DFT results

- metal-insulator-metal stack (amorphous HfO2, Ti3AlC(001) electrodes), Hf atom (bonded to 1 N at 2.04 Å and 5 O at 2.06 to 2.39 Å; bonded to the added N; 2.8 Å into the amorphous HfO2 from the electrode's outer plane) at N on O's site (1.6 Å into the amorphous HfO2 from the electrode's outer plane) in a stack: LAK ΔSCF on r2SCAN geometries (remark: atoms' shifts narrowly missed their lab check; one small model of the interface; the stack's own moments are left out; without the defect, a final state screened by an electron from the metal, up to 1 eV under the poorly screened one; the frozen core made Hf's shifts 21% too large in test molecules) core-level Hf 4f binding-energy shift (relative to the same atom without the defect) -0.44 eV
- ferroelectric o-phase (Pca21) Hf0.5Zr0.5O2 (001) layer between two grounded Ta-terminated TaN (111) contacts, 8 cation planes thick, ordered alloy, rock-salt TaN strained to fit the film, abrupt single-domain model, polarization counted from cubic fluorite, with 1/2 O added and 1/2 H added for each outermost cation at its top interface, polarized away from the top interface, planes counted from the interface that the polarization points away from: r2SCAN+rVV10 (remark: not checked against measurements; an electrode reconstructed) mean cation Bader charge in cation plane 7 2.66 e, mean cation Bader charge in cation plane 8 2.12 e